- TiMn4Al8 (I4/mmm, tetragonal): DFT (LDA) (remark: doubtful: it includes the strain energy of another functional's geometry) formation energy -0.29 eV/atom
- LaSbO3 (P21/m, monoclinic): DFT-PBE formation energy -2.40 eV/atom
- ScGaAlN3 (P3m1): PET-OMat-S (machine-learned potential) bulk modulus 158 GPa
- Sn3Ge4Se7 (C2/m, monoclinic): PET-OMat-S (machine-learned potential) (remark: without LO-TO splitting) highest zone-center phonon frequency 162 cm-1
- PbS (Cmcm, orthorhombic), at the lattice parameters of SnS: r2SCAN+rVV10 (remark: doubtful) hole mass (harmonic mean over directions) 0.260 m_e; vs expt.: unstrained PbS (halite, Fm-3m): hole mass 0.1 m_e (density-of-states)
- Ta2NbWO8 (P2/m): DFT-PBE density of states within about 0.4 eV of the Fermi level 0.443 states/eV per atom, energy relative to the C2/m order 2.966 meV/atom
- PbSi (Fm-3m, cubic): DFT-PBE volume 25.2 Å³/atom
- Fe3Co2Pd (P-3m1, trigonal): DFT-PBEsol density 9.079 g/cm³, mean distance to the nearest neighbour 2.434 Å, lattice constant a 4.050 Å, lattice constant c 5.044 Å, mean distance from the Pd site to its 14 nearest neighbours 2.676 Å